According to r²SCAN shifted to the HSE06 gap, cubic F6 In3 Li1 (Fm-3m) has a n(0) of 1.88, an optical dielectric constant of 3.54, an index of refraction n for 589 nm light of 1.96, an Abbe number of 15, a lowest photon energy with direct absorption coefficient α_dir ≥ 1 μm⁻¹ of 3.90 eV and a calculated onset–gap separation (E_onset − E_gap) of 0.23 eV. At the r²SCAN shifted to the HSE06 gap level, Y2MgS4 (Pnma) shows a n(0) of 2.22, an optical dielectric constant of 4.93, an index of refraction n for 589 nm light of 2.32, a long-wavelength birefringence of 0.024, a double refraction for 589 nm light of 0.034 and an Abbe number of 17. According to r²SCAN+U shifted to the HSE06 gap, monoclinic strontium nickel tungstate (C2/m) has a n(0) of 2.13, an optical dielectric constant of 4.52, an index of refraction n for 589 nm light of 2.19, a long-wavelength birefringence of 0.012, a double refraction for 589 nm light of 0.012 and an Abbe number of 24. According to r²SCAN+U+rVV10 shifted to the HSE06 gap, trigonal Br6 Cs1 In1 V1 (P312) has a n(0) of 1.82, an optical dielectric constant of 3.29, an index of refraction n for 589 nm light of 1.88, a long-wavelength birefringence of 0.048, a double refraction for 589 nm light of 0.088 and a lowest photon energy with direct absorption coefficient α_dir ≥ 1 μm⁻¹ of 2.81 eV. According to r²SCAN+U shifted to the HSE06 gap, monoclinic Co4 O8 Sr1 (C2/m) has a n(0) of 2.34, an optical dielectric constant of 5.47, an index of refraction n for 589 nm light of 2.57, a long-wavelength birefringence of 0.434, a double refraction for 589 nm light of 0.632 and a lowest photon energy with direct absorption coefficient α_dir ≥ 1 μm⁻¹ of 2.50 eV. According to r²SCAN+rVV10 shifted to the HSE06 gap, monoclinic C8H5BrO3 (P21/c) has a n(0) of 1.90, an optical dielectric constant of 3.61, an index of refraction n for 589 nm light of 1.99, a long-wavelength birefringence of 0.256, a double refraction for 589 nm light of 0.271 and an Abbe number of 10. According to r²SCAN shifted to the HSE06 gap, monoclinic Bi2 Na3 S6 Sb1 (C2/m) has a n(0) of 2.93, an optical dielectric constant of 8.60, an index of refraction n for 589 nm light of 3.37, a long-wavelength birefringence of 0.255, a double refraction for 589 nm light of 0.370 and a lowest photon energy with direct absorption coefficient α_dir ≥ 1 μm⁻¹ of 2.26 eV. According to r²SCAN shifted to the HSE06 gap, orthorhombic lanthanum dititanate (Cmc21) has a n(0) of 2.18, an optical dielectric constant of 4.73, an index of refraction n for 589 nm light of 2.23, a long-wavelength birefringence of 0.029, a double refraction for 589 nm light of 0.032 and an Abbe number of 29.